Simulation summary

When a (010)-oriented M'-YTaO₄ surface (P2/c) (5.4-Å-thick slab) is calculated with DFT (PBE), the ionization energy is 7.46 eV.